Simulation summary

Q: What does HSE06 give for copper replacing boron in AgBC4N4 (silver tetracyanoborate) [P-43m] (site fraction 1/4)?
A: The calculated widest gap near the Fermi level is 2.959 eV and the calculated gap between filled and empty levels is 2.959 eV.

Task: estimate the r2SCAN result for Ni2PdCo3(11-20) surface [P-6m2, #187] (6.3 Å thin film).
Answer: net moment 1.29 μB per atom

Q: What does r2SCAN give for the point defect Ge_Sb in SnCu2SrSb2 [P-3m1, #164] (sublattice concentration 1/8)?
A: The lattice constant a is 4.429 Å, the lattice constant c is 8.684 Å, the mean distance from the doped site to its 3 nearest neighbours is 2.436 Å and the change in volume per atom is -0.952 %.

Task: estimate the r2SCAN result for Sr2CuSi2O7 [P-421m].
Answer: largest spin moment on one atom 0.708 μB